DFT results

compound  space group  theory  result
cubic Pt2ZrIn  #225  r²SCAN  electrons per atom (filled shells, In 5p) 2.3; band centre from the Fermi level (filled shells, In 5p) -3.96 eV
Mg2CuIn8  P4/mmm  r²SCAN  electrons per atom (filled shells, Cu 3d) 9.7; band centre from the Fermi level (filled shells, Cu 3d) -3.52 eV; electrons per atom (filled shells, In 5s) 1.3; band centre from the Fermi level (filled shells, In 5s) -5.13 eV; electrons per atom (filled shells, In 5p) 2.1; band centre from the Fermi level (filled shells, In 5p) -3.49 eV
cubic K2NaMgF6  #225  r²SCAN  electrons per atom (filled shells, K 3p) 6.0; band centre from the Fermi level (filled shells, K 3p) -9.51 eV; electrons per atom (filled shells, F 2p) 5.7; band centre from the Fermi level (filled shells, F 2p) -1.05 eV
monoclinic V8Ga2Al  #12  r²SCAN  electrons per atom (filled shells, Al 3p) 2.5; band centre from the Fermi level (filled shells, Al 3p) -2.83 eV